First-principles data

With GGA-PBE, we obtain for FeCoPdNi [Pmmm] a lattice parameter along the a axis of 3.621 Å, a b-axis lattice constant of 3.635 Å, a c of 3.754 Å, a D<sub>calc</sub> of 9.403 g cm⁻³ and a mean NN distance of 2.566 Å.

With GGA-PBE, we obtain for corundum-type V<sub>2</sub>O<sub>3</sub> [R-3c, no. 167] (uniaxial [1-100] strain of +2%, laterally clamped) a magnetization M of 0.00 Bohr magnetons per atom.